Computed values

compound; space group; functional; result
Ir₃PtSn₈; #221; SevenNet-l3i5 (machine-learned potential); "VRH shear modulus G 16.52 GPa; Hill Young's modulus EH 47.05 GPa; elastic stiffness constant C11 133.4 GPa; elastic stiffness constant C12 87.97 GPa; elastic stiffness constant C44 13.33 GPa; ν_VRH 0.424"
Y2AsO2; I4/mmm; SevenNet-l3i5 (machine-learned potential); "VRH shear modulus G 24.30 GPa; Hill Young's modulus EH 65.07 GPa; elastic stiffness constant C11 143.3 GPa; elastic stiffness constant C12 81.36 GPa; elastic stiffness constant C13 16.49 GPa; elastic stiffness constant C33 113.5 GPa"
NbAgCoNi3; R3m; MACE-MPA-0 (machine-learned potential); "VRH shear modulus G 89.29 GPa; Hill Young's modulus EH 233.7 GPa; frequency of the highest optical mode at Γ in the computed cell 322.1 1/cm; ΔE_mix vs. F-43m NbAgCo₄ and F-43m NbAgNi₄ 14.65 meV atom⁻¹; ν_VRH 0.308; isotropic aggregate VP 5.873 km s⁻¹"
titanium orthosilicate (TiSiO₄); #65; rigid-ion Morse (force field); "VRH shear modulus G 128.7 GPa; Hill Young's modulus EH 332.8 GPa; ν_VRH 0.293; isotropic aggregate VP 10.31 km s⁻¹; transverse elastic wave velocity in the polycrystal 5.580 km s⁻¹; Debye characteristic temperature from elastic data 879.4 K"